Calculated properties

ordered KMg$_{0.5}$Zn$_{0.5}$F$_3$ (Fm$\bar{3}$m) | DFT (PBEsol) | static k value: 8.0